crystal & symmetry & system & theory & result \\
\hline
In4BSb5 & Imm2 & - & r2SCAN & lattice parameter a 4.426 Å; unit-cell edge length b 22.32 Å; lattice parameter c 6.325 Å; calculated density 5.736 g/cc; avg. NN distance r$_{NN}$ 2.621 Å; shortest In–neighbor distance in the first coordination shell 2.793 Å \\
GeO & Imm2, no. 44 & at 1 GPa & r2SCAN+rVV10 & lattice parameter a 2.950 Å; unit-cell edge length b 12.44 Å; lattice parameter c 3.987 Å; calculated density 4.024 g/cc; avg. NN distance r$_{NN}$ 1.933 Å; shortest O–neighbor distance in the first coordination shell 1.933 Å \\
CCsNO & R3m, no. 160 & - & MACE-MPA-0 (machine-learned potential) & C$_{11}$ 14.02 GPa; C$_{12}$ 18.05 GPa; C$_{13}$ 20.54 GPa; C$_{33}$ 39.86 GPa; C$_{44}$ 3.98 GPa \\
KCdP & P63/mmc & - & GAM & ΔE$_{f}$ -0.2 eV per atom \\